{"compound": "ordered Hf0.25Zr0.75", "space_group": "Pmm2, No. 25", "method": "rVV10", "remark": "doubtful", "average vF [10⁵ m/s]": 2.874}
{"compound": "ZnAg", "space_group": "P4/nmm, No. 129", "method": "r2SCAN+D4", "remark": "doubtful", "average vF [10⁵ m/s]": 11.81}
{"compound": "MoGeO2", "space_group": "C2/m, No. 12", "system": "(010) plane strained biaxially by -1%", "method": "HSE06", "average vF [10⁵ m/s]": 7.326, "mean in-plane stress (negative in compression) [GPa]": -3.065}
{"compound": "Pd3Ag", "space_group": "Pm-3m", "system": "-1.5% biaxial strain in the (001) plane", "method": "LDA", "remark": "doubtful", "average vF [10⁵ m/s]": 3.031}
{"compound": "Pd2PtSn", "space_group": "P4/mmm, No. 123", "system": "(001) plane strained biaxially by -3%", "method": "MS-B86bl", "average vF [10⁵ m/s]": 2.672, "strain energy Es [meV/atom]": 28.30, "mean in-plane stress (negative in compression) [GPa]": -9.425}
{"compound": "ZrGa2Ge", "space_group": "P4/mmm, No. 123", "method": "LDA", "remark": "doubtful", "average vF [10⁵ m/s]": 6.914}
{"compound": "Pt3Cu", "space_group": "I4/mmm, No. 139", "method": "LDA", "remark": "doubtful", "average vF [10⁵ m/s]": 2.579}
{"compound": "AuInSn2", "space_group": "P4mm, No. 99", "method": "LDA", "remark": "doubtful", "average vF [10⁵ m/s]": 8.323}
{"compound": "L1₂-ordered Pt3Ag", "method": "rev-vdW-DF2", "remark": "doubtful", "average vF [10⁵ m/s]": 3.876}
{"compound": "AuSn", "space_group": "P-6m2", "system": "on the lattice of AuAl", "method": "LAK", "remark": "doubtful", "average vF [10⁵ m/s]": 9.925}
{"compound": "Zr3Zn", "space_group": "Pmmm", "method": "r2SCAN-L", "remark": "doubtful", "average vF [10⁵ m/s]": 2.444}
{"compound": "HgBiP", "space_group": "P3m1, No. 156", "method": "LDA", "remark": "doubtful", "average vF [10⁵ m/s]": 8.561}
{"compound": "Ru2RhPt", "space_group": "P2/m", "method": "optB86b-vdW", "average vF [10⁵ m/s]": 4.405}
{"compound": "CaSrGaSi", "space_group": "Amm2, No. 38", "method": "SCAN", "remark": "doubtful", "average vF [10⁵ m/s]": 4.077}
{"compound": "PdPtSb2", "space_group": "P-3m1", "method": "r2SCAN", "remark": "doubtful", "average vF [10⁵ m/s]": 7.488}
{"compound": "Ir2ZnGe", "space_group": "P4/mmm, No. 123", "method": "r2SCAN+SOC", "remark": "doubtful", "average vF [10⁵ m/s]": 3.151}
{"compound": "Ba2CoGa", "space_group": "R3m, No. 160", "method": "WC", "remark": "doubtful", "average vF [10⁵ m/s]": 2.015}
{"compound": "CaYPt2", "space_group": "P4/mmm, No. 123", "system": "+1.5% uniaxial strain parallel to [001]", "method": "LDA", "remark": "doubtful", "average vF [10⁵ m/s]": 7.042}
{"compound": "Ni2AuZn", "space_group": "Cmmm, No. 65", "method": "LDA", "remark": "doubtful", "average vF [10⁵ m/s]": 3.517}
{"compound": "Ba3Y", "space_group": "P-6m2, No. 187", "method": "r2SCAN", "remark": "doubtful", "average vF [10⁵ m/s]": 1.671}
{"compound": "rock-salt ZnTe", "space_group": "Fm-3m", "method": "r2SCAN", "remark": "doubtful", "average vF [10⁵ m/s]": 6.190}
{"compound": "CaMgAg", "space_group": "I4mm, No. 107", "method": "TM", "average vF [10⁵ m/s]": 5.521}
{"compound": "WC-type zirconium monotelluride", "method": "PBEsol", "average vF [10⁵ m/s]": 2.691}
{"compound": "Sn2AsTe", "space_group": "R-3m", "method": "HSE06", "remark": "doubtful", "average vF [10⁵ m/s]": 7.830}